{"compound": "Ba2PtZn", "space_group": "R3m", "method": "r2SCAN+rVV10", "remark": "metallic, and in good metals electrons carry most of the heat", "bulk/shear modulus ratio": 2.85, "compressional wave velocity [km/s]": 2.25, "S-wave velocity VS [km/s]": 1.10, "average sound velocity [km/s]": 1.23, "Debye temperature (ΘD) [K]": 111, "theoretical minimum κL [W m-1 K-1]": 0.22}
{"compound": "LiO2Tb", "space_group": "Pnma", "method": "r²SCAN", "bulk/shear modulus ratio": 2.03, "compressional wave velocity [km/s]": 5.67, "S-wave velocity VS [km/s]": 3.09, "average sound velocity [km/s]": 3.45, "Debye temperature (ΘD) [K]": 442, "theoretical minimum κL [W m-1 K-1]": 1.2}
{"compound": "EuIO", "space_group": "P4/nmm", "method": "r2SCAN+rVV10", "bulk/shear modulus ratio": 1.68, "compressional wave velocity [km/s]": 2.98, "S-wave velocity VS [km/s]": 1.72, "average sound velocity [km/s]": 1.91, "Debye temperature (ΘD) [K]": 195, "theoretical minimum κL [W m-1 K-1]": 0.42}
{"compound": "AgIrS2", "space_group": "R-3m", "method": "r²SCAN", "bulk/shear modulus ratio": 3.75, "compressional wave velocity [km/s]": 4.37, "S-wave velocity VS [km/s]": 1.94, "average sound velocity [km/s]": 2.19, "Debye temperature (ΘD) [K]": 242, "theoretical minimum κL [W m-1 K-1]": 0.63}